Calculated properties

amorphous InGaZnO4 with a low mass density of 5.53 g cm⁻³, O atom (bonded to 2 In and 1 Zn; to 2 In and 2 Zn without the defect; 3.00 Å from the defect) at interstitial H (charge -1; as H on metal; nearest metals In at 1.7 Å, Ga at 2.9 Å, In at 2.9 Å, Ga at 3.4 Å and Ga at 3.5 Å) by HSE06 on r²SCAN geometries (remark: such values missed their lab check; a learned potential made the glass; usually not the lowest form at this charge; includes a lasting rearrangement of the glass) => nuclear quadrupole coupling constant C_Q of ¹⁷O 5.25 MHz